Calculated properties

An O atom (neighbours Ga at 1.91 Å (which has 4 O), Ga at 1.94 Å (4 O), In at 2.20 Å (5 O), Zn at 2.24 Å (4 O); 3.59 Å from the defect) at an O vacancy (charge 0; the missing O was bonded to 1 In, 1 Ga and 2 Zn; nearest metals Ga at 1.7 Å, Zn at 1.8 Å, Zn at 2.3 Å, In at 2.4 Å and Zn at 3.2 Å) in amorphous InGaZnO4 was studied in r2SCAN with half a core hole (remark: such values missed their lab check; a learned potential made the glass), where its O K-edge onset energy relative to that of the same atom in the defect-free cell equals 0.34 eV and its O K-edge absorption centroid shift relative to the same atom without the defect equals -0.13 eV.